Formula & Case & Method & Remark & Result \\
\hline
bare Cu(111) surface & reaction MoO2(acac)2 → C10H13MoO6* + H* (by C-H scission; MoO2(acac)2 = bis(acetylacetonato)dioxomolybdenum), 1.48 nm² cell & r2SCAN+rVV10 & not checked against measurements & reaction energy from the separated reactants to the adsorbed products -2.18 eV \\
bare Ru(0001) & tris(tert-butoxy)(hydroxy)silane adsorbed on a full inhibitor layer of butanethiol (bound by BuSH → C4H9S* + ½ H2; 5.7 per nm²), 1.57 nm² cell & optB88-vdW//r2SCAN+rVV10 & not checked against measurements & adsorption energy for molecular (undissociated) adsorption, negative if favorable -0.97 eV \\